Calculations on an O atom (bonded to 1 In, 1 Ga and 1 Zn; 3.53 Å from the defect) at interstitial H (charge -1; as a hydroxyl; nearest metals Zn at 2.4 Å, Zn at 2.4 Å, In at 2.5 Å, Ga at 2.6 Å and In at 2.6 Å) in amorphous phase of InGaZnO₄ (270 K/ps quench) with HSE06 on r2SCAN geometries (remark: such values missed their lab check; a learned potential made the glass; metals trap two of the electrons, and in HSE06 such forms are almost never as stable as charge +1; the sign means little, as η is near 1) yield a ¹⁷O C_Q of 5.72 MHz.